Computed values

neutral Br atom interacting with a neutral Bi atom in vacuum, best candidate found for the electronic ground state / scalar-relativistic r²SCAN / excitation energy from the lowest to the next electron configuration found at 0.35 Å 0.62 eV / excitation energy from the lowest to the next electron configuration found at 0.4 Å 0.16 eV / excitation energy from the lowest to the next electron configuration found at 0.45 Å 0.56 eV / excitation energy from the lowest to the next electron configuration found at 0.5 Å 0.49 eV / excitation energy from the lowest to the next electron configuration found at 0.6 Å 0.45 eV / excitation energy from the lowest to the next electron configuration found at 0.7 Å 0.98 eV
silicon (100) surface, initially bare with p(2×2) buckled dimers, with 6.8 × 10¹⁴ Br atoms/cm² adsorbed, reaction Br(g) → Br(surface), periodic surface cell, 1.18 nm² in area / HSE06//r²SCAN+rVV10 (remark: r2SCAN+rVV10 missed its lab check on metals) / average reaction energy from zero to this coverage -3.39 eV
low-density a-InGaZnO4 model with ρ = 5.53 g·cm⁻³, In atom (neighbours O at 2.14, 2.19, 2.19, 2.23, 2.32 and 2.33 Å; nearest metal Zn at 3.04 Å; 4.88 Å from the defect) at an O vacancy (charge +1; the missing O was bonded to 3 In; nearest metals In at 1.9 Å, In at 2.0 Å, In at 2.6 Å, Ga at 2.9 Å and In at 3.1 Å) / LAK on r²SCAN geometries (remark: a learned potential made the glass; this form is never the stable one in HSE06) / atomic s spin population ρs in the PAW sphere 0.003 electrons / atomic p spin population (PAW sphere) 0.001 electrons / d-orbital spin population in the atom's PAW sphere 0.001 electrons
HZO in #7, complex formed by an O monovacancy and an Al substitutional on Hf, polar orthorhombic phase, Hf and Zr in alternate (001) planes, charge 0, spin 1/2, on the O site with 2 Hf and 2 Zr at a mean 2.19 Å, about C1 symmetry, nucleus: O with 2 Hf at 2.14 to 2.21 Å and 2 Zr at 2.14 to 2.26 Å, 2.21 Å from the atom with the most spin / r²SCAN on HSE06 geometries (remark: in a test radical the isotropic part was over 25% off the all-electron value) / isotropic part of the ¹⁷O hyperfine tensor -14.8 MHz / ¹⁷O dipolar hyperfine coupling T (A∥ = a_iso + 2T) -3.84 MHz
amorphous Al2O3 with 7.2 F atoms/nm², surface Al atom (bonded to F and 3 O; 1.6 Å below the adsorbate-free surface's top heavy atom) beside intact adsorbed NH3, adsorbed at an areal density of 0.90/nm² / HSE06 ΔSCF on r²SCAN+rVV10 geometries (remark: its lab check passed, but had no case like this; one small patch, and a learned potential made the glass; the surface is metastable, as it has a lower form; its calibration, in a metal, may not carry over; a bond of the surface opens) / Al 2p3/2 XPS binding energy referred to the vacuum level of the surface before adsorption and calibrated to a single measured peak 81.11 eV
the gas-phase reaction In(dmap)3 + H2O → In(OH)(dmap)2 + Hdmap, dmap: 1-dimethylamino-2-propoxo / ωB97M-V//PBE0-D3(BJ) (remark: not checked against measurements; the saddle lies below the separated products; the reactants first form a complex; the barrier from the reactants' complex may be much higher) / ΔH‡ (298 K), one step, relative to separated reactants -18.2 kJ/mol / single-step activation free energy from separated reactants at 298 K and 1 bar 32 kJ/mol / single-step activation free energy from separated reactants at 500 K and 1 bar 66 kJ/mol / single-step activation free energy from separated reactants at 700 K and 1 bar 99 kJ/mol
Ta(NtBu)(NEt2)3 adsorbed on Si0.5Ge0.5(100)-(2×1), with one H on each dimer atom, coverage 0.41 × 10¹⁴ cm⁻², molecular state / rev-vdW-DF2//r²SCAN+rVV10 (remark: not checked against measurements; one random arrangement of the alloy) / adsorption energy E_ads (negative = exothermic) -0.77 eV
aqueous Si-O scission with HCl as the etching species (Si(OSiH3)2F-OSiH3 cluster for SiO2), 3 further explicit waters, etchant at 1 mol/L, its parts already together, a second alternative to the lowest path found, associative path / ωB97M-V/SMD//B3LYP-D4 (remark: this method missed its lab check) / activation free energy at 25 °C (largest rise from the reactants or any earlier minimum) 92.5 kJ/mol
OH-covered monoclinic HfO2(-111) (2.3 terminal OH nm⁻², 2.3 bridging OH nm⁻²), band of the antisymmetric Hf-O stretch of O bonded to three Hf (mixed with the bend of OH bonded to two Hf; skeletal bend at Hf bonded to seven O; one mode per cell) at the reacting site after the step O-HfCl3* + H2O → O-HfCl2(OH)* + HCl (earlier: HfCl4 binds at O-H and loses Cl as HCl), computational cell 1.3 nm² in area / GGA-PBEsol (remark: not checked against measurements; the product may have lower forms) / IR intensity per cell with the field normal to the surface 62 km/mol
sublimation La2(C4H14NSi2)6(s) → La2(C4H14NSi2)6(g) (C4H14NSi2 has SMILES C[SiH](C)[N-][SiH](C)C), crystalline molecular solid, P-1 symmetry, primitive-cell Z = 2 / rev-vdW-DF2 (remark: this method missed its lab check on differences between like compounds; this functional's sublimation energies depend on the pseudopotentials) / static energy of sublimation ΔE_sub, phonons and molecular vibrations excluded 197.4 kJ/mol / enthalpy change on sublimation at 298 K 195.3 kJ/mol / E(unrelaxed isolated molecule) − E(crystal per molecule) 215.8 kJ/mol / negative of the intramolecular strain energy in the crystal -18.4 kJ/mol
Ta-for-Ti substitution at the (100) 180° domain wall of tetragonal BaTiO3, a and b fixed to the SrTiO3 lattice, q = +1, defect site (0.5, 0.5, 0.5) in the paraelectric reference cell, 65 Å² of wall per defect / LDA on r²SCAN+rVV10 geometries (remark: not checked against measurements; uncorrected for its images' field, which can attract the wall) / Eb to the domain wall (positive if attractive) 0.006 eV / defect energy offset between the two domains, magnitude 0.000 eV
an extra Mo atom in amorphous Ga2O3, charge +5, Fermi level at mid-gap, mean over cells' lowest sites / PBEsol on r²SCAN geometries (remark: not checked against measurements; a learned potential made the glass) / insertion energy relative to bulk Mo -1.61 eV / solution energy relative to a free Mo atom -8.73 eV
amorphous In-Ga-Zn-O (In:Ga:Zn = 4:2:3), In atom (neighbours O at 2.06, 2.10, 2.11, 2.13 and 2.20 Å; nearest metal In at 3.13 Å; 5.08 Å from the defect) at an O vacancy (charge +1; the missing O was bonded to 1 In, 1 Ga and 1 Zn; nearest metals Ga at 1.9 Å, Zn at 2.3 Å, In at 2.6 Å, Zn at 3.0 Å and In at 3.5 Å) / r²SCAN (remark: not checked against measurements; a learned potential made the glass; it may ionize in a larger cell; this method's Ga and In couplings were 30 to 70% too small in two measured radicals; the isotropic part lacks core polarization; this form is never the stable one in HSE06) / Fermi contact term for ¹¹⁵In 59.8 MHz / ¹¹⁵In hyperfine coupling tensor principal component (smallest in magnitude) 57.9 MHz / ¹¹⁵In A-tensor principal value (middle by absolute value) 58.3 MHz / ¹¹⁵In hyperfine coupling tensor principal component (largest in magnitude) 63.2 MHz
Ta(110) at a terrace loading of 3.3 Cl/nm², etch step *TaCl3 + *Cl → TaCl4(g) (the Ta is an adatom, and takes Cl from the terrace), periodic surface cell, 1.23 nm² in area / RPBE//r²SCAN+rVV10 (remark: not checked against measurements; its electronic state is in doubt) / ΔE to the adsorbed final state, prior to desorption 0.73 eV
H-transfer step from adsorbed CCOH to the Ir(211) surface, CCOH* → CCO* + H* / harmonic transition-state theory on RPBE//rev-vdW-DF2 / log10(kf/s⁻¹) at 200 °C 1.7 / log10(kf/s⁻¹) at 300 °C 3.7 / log10(kf/s⁻¹) at 400 °C 5.1 / log10(k_rev/s⁻¹) at 300 °C, per site at unit coverages 0.6
YAuGe in #186, structure optimized with r2SCAN / r²SCAN with spin–orbit coupling / resistivity–mean free path product for transport along a, constant-λ approximation 116 ×10⁻¹⁶ Ω m² / ρλ along the c axis at constant λ 262 ×10⁻¹⁶ Ω m² / product of bulk resistivity and electron mean free path ρ0λ (constant λ, conductivity averaged over directions) 142 ×10⁻¹⁶ Ω m²